DFT results

θ-aluminum(III) oxide (space group C2/m), complex formed by N replacing O and an interstitial H atom, charge -1, spin 1/2, on the O site with 3 Al at a mean 1.83 Å, about Cs symmetry, nucleus: Al with 4 O at 1.78 to 1.84 Å, 2.18 Å from the atom with the most spin, mean of 2 alike | HSE (remark: this charge is never the stable one) | e²qQ/h of ²⁷Al 3.58 MHz | quadrupolar asymmetry parameter η$_Q$ 0.24 | Voronoi atomic spin population ρ 0.138 electrons | s-projected spin magnetization within the atom's PAW sphere 0.027 electrons | integrated p spin density inside the atomic PAW sphere 0.040 electrons | integrated d spin density inside the atomic PAW sphere 0.020 electrons
wurtzite AlN (space group P63mc), Mn on Al's site, charge 0, spin 2, about C3v symmetry, nucleus: Al with 4 N at 1.89 to 1.92 Å, 4.93 Å from the atom with the most spin | HSE | e²qQ/h of ²⁷Al 2.79 MHz | quadrupolar asymmetry parameter η$_Q$ 0.00 | Voronoi atomic spin population ρ 0.000 electrons